{"formula": "hydroxyl-covered monoclinic HfO2(-111) with OH densities of 2.3 nm⁻² (terminal) and 2.3 nm⁻² (bridging)", "case": "C atom (in C8H18HfO2; bonded to O and 3 C; one of 2 alike) of the adsorbed product of the step O-H* + O-Hf(OtBu)3* → (O)2Hf(OtBu)2* + tBuOH (earlier: Hf(OtBu)4 binds at O-H and loses OtBu as tBuOH), adsorbate coverage of 0.76 per nm²", "xc": "PBEsol ΔSCF on r2SCAN+rVV10 geometries", "remark": "not checked against measurements; the product may have lower forms", "core-level C 1s binding-energy shift (relative to C bonded to O and 3 C in gaseous Hf(OtBu)4) [eV]": -0.47}
{"formula": "am-SiO2 with a surface OH concentration of 4.1 per nm²", "case": "C atom (in C4H12NSi; bonded to 3 H and N; one of 2 alike) of the adsorbed product of the step O-H* + SiMe2(NMe2)2 → O-SiMe2(NMe2)* + HNMe2, adsorbate coverage of 0.69 per nm²", "xc": "r2SCAN ΔSCF on r2SCAN+rVV10 geometries", "remark": "not checked against measurements; one small patch, and a learned potential made the glass; the surface is metastable, as it has a lower form; the product may have lower forms", "core-level C 1s binding-energy shift (relative to C bonded to 3 H and N in gaseous SiMe2(NMe2)2) [eV]": 0.21}
{"formula": "Ru(0001), with a full layer of H in fcc hollows", "case": "C atom (in a molecule with no bond to the surface; bonded to N and 2 C; C-N 1.38 Å, C-C 1.40 to 1.41 Å) of intact adsorbed benzotriazole, coverage 0.99 per nm²", "xc": "PBEsol ΔSCF on r2SCAN+rVV10 geometries", "remark": "not checked against measurements; a charge-transfer final state, so the main line may lie higher", "core-level C 1s binding-energy shift (relative to C bonded to N and 2 C in gaseous benzotriazole, 1.38, 1.40 and 1.41 Å from its heavy neighbours, after adding the adsorbate-free surface's work function) [eV]": -1.17}
{"formula": "SiO2 on 4H-SiC(1-100)", "case": "C atom (bonded to 4 Si at 1.84 to 1.93 Å; 2.1 Å from the defect's centre; 2.9 Å into the 4H-SiC from the interface) at interstitial H (charge -1; 1.7 Å into the 4H-SiC from the interface) in a stack", "xc": "PBEsol ΔSCF on HSE06 geometries", "remark": "atoms' shifts narrowly missed their lab check; one small model of the interface", "core-level C 1s binding-energy shift (relative to the mean line inside the 4H-SiC without the defect) [eV]": -0.44, "initial-state part of the C 1s shift (relative to the mean line inside the 4H-SiC without the defect) [eV]": -0.47, "final-state (screening) part of the C 1s shift (relative to the mean line inside the 4H-SiC without the defect) [eV]": 0.03}
{"formula": "bare monoclinic ZrO2(-111)", "case": "C atom (in CH3S; bonded to 3 H and S) of reacted MeSH (split into CH3S (on Zr) and H (on O)), coverage 0.75 per nm²", "xc": "HSE06 ΔSCF on r2SCAN+rVV10 geometries", "remark": "not checked against measurements; other products may be lower", "core-level C 1s binding-energy shift (relative to C bonded to 3 H and S in gaseous MeSH) [eV]": -1.51}